Calculated properties

crystal; space group; functional; average volume per atom [Å³/atom]
trigonal BaAl₂Ti₂O₈; P-3; r2SCAN+D3(BJ); 16.2